Calculated properties

MS2 run on MoReS4, sheet, +1.5% biaxial strain in its plane finished: electron work function = 4.54 eV
DFT-PBE run on NbSe2 (niobium(IV) selenide), two-dimensional crystal finished: electron work function = 5.53 eV
DFT-PBE run on BiNiSbTe4, two-dimensional crystal finished: electron work function = 4.35 eV
DFT-PBEsol run on PbSnGeTe4, sheet (remark: doubtful) finished: electron work function = 5.15 eV
DFT-PBEsol run on CoPS3, sheet finished: electron work function = 4.79 eV
DFT (LDA) run on VS2 (vanadium(IV) sulfide), two-dimensional crystal, +2.4% biaxial strain in its plane finished: electron work function = 5.71 eV
DFT-PBEsol run on ZrTe2, sheet, -0.5% uniaxial strain along a shortest lattice vector finished: electron work function = 4.93 eV
WC run on SnZrS2Se2, two-dimensional crystal, +2.4% biaxial strain in its plane finished: electron work function = 6.18 eV